Formula  Space group  Functional  Heat of formation [eV/atom]
LuP2O4Cl  P4/mmm  r²SCAN+D3(BJ)-ATM  -1.76
LiSr2NS  P4/mmm  WC  -1.19
Rh4Bi4Se3S  R3  PBEsol  -0.44
2-MnP4  P-1  MS0  -0.36